When a substitutional As impurity at the Se site (next to 3 Cr and 1 Cu) in CuInCr4Se8 [No. 119] (site fraction 1/16) is calculated with PBEsol+DMFT, the largest lasting moment of a d shell in the paramagnet is 3.200 μB and the largest instantaneous moment of a d shell is 3.421 μB.
When neutral antisite Sc on the Sb sublattice in Sc6Sb2As3Te [No. 12] (36-atom supercell) is calculated with r2SCAN, the density of states within about 0.4 eV of the Fermi level is 0.449 states/eV per atom.
When a neutral Se vacancy defect (site 1 of 3) in In4Se3S [No. 6] (32-atom supercell) is calculated with HSE06+D3(BJ), the calculated widest gap near the Fermi level is 1.262 eV and the calculated gap between filled and empty levels is 1.262 eV.
We ran PET-OMAD-S (machine-learned potential) on Zn8AlGa [No. 12] and found that its formation energy is 0.02 eV/atom.
We ran HISS on a thin film exposing the (100) face of MnAl3 (around 9 Å in thickness) and found that its net magnetic moment is 0.71 μB/atom.
We ran r2SCAN on a substitutional Sb impurity at the Bi site (9-fold site) in Sr5Bi3O [No. 69] (site fraction 1/12) and found that its substitution energy is -0.38 eV.
We ran r2SCAN on a substitutional Ag impurity at the Fe site in full-Heusler Co2FeAl (site fraction 1/8) and found that its substitution energy is 2.56 eV.
We ran r2SCAN on the (11-20) surface of Pb2CdSnSe4 [R3m] (8.4 Å film) and found that its surface energy is 0.22 J/m2.
We ran PBEsol on a substitutional Mg impurity at the Pt site in L12 PtNi3 [No. 221] (site fraction 1/8) (remark: doubtful: the average over energy may be far from the value at the Fermi level itself, and can even change the other way) and found that its spin polarisation near the Fermi level is -51.25 %.
When HfTaV2Ge2 [No. 63] is calculated with BEEF-vdW, the calculated band gap is 0.00 eV.
We ran LDA on Ge3SSeTe [Cm] (remark: doubtful: it includes the strain energy of another functional's geometry) and found that its formation energy is -0.22 eV/atom.
When Na4Al2Sc2Te3Se5 [No. 8] is calculated with LDA, the hole mass (harmonic mean over directions) is 0.309 m_e.
We ran r2SCAN on the (100) surface plane of ScNi2P2 [No. 139] (3.7 Å thick) and found that its surface energy is 1.68 J/m2.
When Au4Ag2LiCd2 [Cm] is calculated with PBEsol, the volume is 17.0 Å³/atom.
We ran HSE06 on the (001) surface plane of arsenopyrite-type rhodium diantimonide (6.0 Å thick) (remark: doubtful: it includes the strain energy of another functional's geometry) and found that its surface energy is 0.75 J/m2.
When a neutral In vacancy defect (site 4 of 8) in In8Te3Se4S [No. 156] (48-atom supercell) is calculated with mBEEF, the calculated widest gap near the Fermi level is 0.201 eV and the calculated gap between filled and empty levels is 0.000 eV.
We ran r2SCAN on a substitutional S impurity at the O site (5-fold site) in cesium iodate [No. 31] (site fraction 1/18) and found that its substitution energy is 2.11 eV.
We ran MACE-MPA-0+D3(BJ) (machine-learned potential) on the (10-11) surface plane of holmium oxyfluoride [No. 166] (9.7 Å thick) and found that its surface energy is 1.58 J/m2.
When a neutral Ge interstitial in BaMg4Ge2Si [No. 123] (32-atom cell, μi = μi(pure element)) is calculated with PBEsol, the formation energy is 0.88 eV.
When the (001) surface plane of Sr8Ag [No. 139] (6.6 Å thick) is calculated with PBEsol (remark: doubtful: the k-mesh, or the interpolation on it, may be too coarse), the work function is 2.60 eV.
We ran HISS on a thin film exposing the (110) face of Ir2ZnAl (roughly 13 Å in thickness, outermost Ir sites occupied by Co) and found that its spin polarisation near the Fermi level is -1.11 % and its largest spin moment on one atom is 1.834 μB.
When Ge7Si [No. 6] is calculated with HSE06, the calculated widest gap near the Fermi level is 0.504 eV and the calculated gap between filled and empty levels is 0.504 eV.
We ran r2SCAN on TaNbMoMn [No. 216] and found that its density of states within about 0.2 eV of the Fermi level is 0.735 states/eV per atom and its mean Fermi velocity is 4.455 10⁵ m/s.
We ran r²SCAN+D3(BJ) on Sb substituting for Bi (site 2 of 2) in Ag2Bi2O2SSe [P4mm] (1 in 8) and found that its substitution energy is 0.35 eV.
When the (0001) surface of Sc4HfAl2 [R-3m] (21.8 Å film) is calculated with r2SCAN, the density of states within about 0.2 eV of the Fermi level is 1.075 states/eV per atom.
When YMn2Ga4 [I4/mmm] is calculated with PBEsol, the bulk modulus is 103 GPa.
When the (110) surface plane of WRh8 [No. 139] (11.4 Å thick) is calculated with GAM, the density of states within about 0.2 eV of the Fermi level is 1.293 states/eV per atom.
When the (0001) surface plane of Pt3Te8 [No. 148] (3.6 Å thick) is calculated with HSE06 (remark: doubtful), the calculated smallest direct gap is 0.393 eV.
When Y2AgSn [No. 123] is calculated with WC, the density of states within about 0.4 eV of the Fermi level is 0.797 states/eV per atom.
When a neutral Ba vacancy defect in BaPdBiSb [No. 11] (32-atom supercell) is calculated with HSE06, the density of states within about 0.4 eV of the Fermi level is 0.337 states/eV per atom.
When a substitutional Co impurity at the Cu site (2-fold site) in copper antimony disulfide [No. 2] (site fraction 1/8) is calculated with LDA (remark: doubtful: it includes the strain energy of another functional's geometry), the substitution energy is -0.41 eV.
When CaPdSeO6 [P312] is calculated with HSE06, the mean electron effective mass is 2.86 m_e.